Calculated properties

The band of the rock of CH3 bonded to Si (mixed with the antisymmetric Si-C stretch of CH3 bonded to Si; motion of the slab's own bonds; the 3rd highest in wavenumber of 3 such; 2 modes per cell) at the reacting site before the step O-SiMe3* + SiH(NMe2)3 → O-SiH(NMe2)2* + SiMe3(NMe2) (earlier: SiMe3(NMe2) binds at O-H and loses NMe2 as HNMe2) on α-cristobalite SiO2(101) surface with 4.9 single silanol groups per nm² (cell area 1.6 nm²) was studied in rev-vdW-DF2 (remark: such values missed their lab check in r2SCAN+rVV10; less sure, as it couples to atoms that were held), where its mean harmonic wavenumber weighted by IR intensity equals 659 1/cm.